Calculated properties

The (110) facet of CrMnIrSi (F-43m) (6.2-Å-thick slab) was studied in DFT-PBEsol (remark: doubtful), where its total magnetic moment per atom equals 1.06 μB/atom.
Within HISS, MnFe5CoGe (Pm) is found to have a total magnetic moment per atom of 2.50 μB/atom.
Within DFT-PBEsol, the (001) surface of Ti4SnTe8 (F-43m) (16.9 Å film) is found to have a total magnetic moment per atom of 0.15 μB/atom.
Within rMS-RPBEl, TaMnFe2Co4As4 (Pm) is found to have a total magnetic moment per atom of 0.93 μB/atom.
Within DFT-PBEsol, RhNi4 (I4/m) is found to have a total magnetic moment per atom of 0.69 μB/atom.
Within DFT-PBEsol, the (010) surface of CrCo5 (Cm) (4.9 Å film) is found to have a total magnetic moment per atom of 1.16 μB/atom.
Within DFT-r2SCAN, Pb2UCoO6 (Fm-3m) is found to have a total magnetic moment per atom of 0.30 μB/atom.
Within DFT-PBEsol, Pr2NBi (P4/nmm) is found to have a total magnetic moment per atom of 0.99 μB/atom.
Within r²SCAN+rVV10, the (100) facet of Fe6Ga2Al (C2/m) (3.9-Å-thick slab) (remark: doubtful: the cells may differ in a second way, such as a distortion that only some of them made, so their differences needn't come from the stated change) is found to have a total magnetic moment per atom of 1.87 μB/atom.
The (111) facet of Mn3Pt (Pm-3m) (4.1-Å-thick slab) was studied in DFT-HSE06, where its total magnetic moment per atom equals 3.06 μB/atom.
Within HSEsol, the (010) facet of Ag2Cu2TeO6 (C2/m) (4.4-Å-thick slab) (remark: not the ground state) is found to have a total magnetic moment per atom of 0.18 μB/atom.
Within PBEsol+SOC, the (110) surface of CoPt4 (I4/m) (4.3 Å film) is found to have a total magnetic moment per atom of 0.58 μB/atom.
A (100)-oriented film of PdNi4 (~7 Å thick ({211} of the parent cubic lattice), outermost Ni replaced by Co) was studied in WC, where its total magnetic moment per atom equals 0.85 μB/atom.
Within DFT-r2SCAN, a (110)-oriented film of Co2PtAl3 (slab thickness of about 8 Å, indexed in the ordered cell, Al atoms nearest the surface replaced with Si) is found to have a total magnetic moment per atom of 0.33 μB/atom.
Within DFT (LDA), Cu4CoSi2S7 (C2) (remark: not the ground state) is found to have a total magnetic moment per atom of 0.21 μB/atom.
The (11-20) facet of LaMnSbO6 (P312) (5.1-Å-thick slab) was studied in vdW-DF-cx, where its total magnetic moment per atom equals 0.33 μB/atom.
Within DFT-HSE06, the (010) facet of AgMnO2 (C2/m) (8.6-Å-thick slab) (remark: not the ground state) is found to have a total magnetic moment per atom of 1.00 μB/atom.
Fe2Ir2Mn2AlGa (P-4m2) was studied in DFT (LDA), where its total magnetic moment per atom equals 0.69 μB/atom.
Within DFT-r2SCAN, Pt2PdNi3 (P3m1) is found to have a total magnetic moment per atom of 0.57 μB/atom.
The (0001) facet of Fe3As (P6_3/mmc) (10.5-Å-thick slab) was studied in HSE03, where its total magnetic moment per atom equals 2.29 μB/atom.
Within BEEF-vdW, the (110) facet of FeCoNi3 (Cmcm) (13.8-Å-thick slab) is found to have a total magnetic moment per atom of 1.27 μB/atom.
Within optPBE-vdW, Sc2CuS2Te2O14 (P-1) is found to have a total magnetic moment per atom of 0.05 μB/atom.
A (010) film of Ir2MnTe6 (about 8 Å thick (on the ordered crystal's own axes)) was studied in DFT-r2SCAN, where its total magnetic moment per atom equals 0.33 μB/atom.
NaLiMn2Cl6 (R3) was studied in r²SCAN+rVV10, where its total magnetic moment per atom equals 1.00 μB/atom.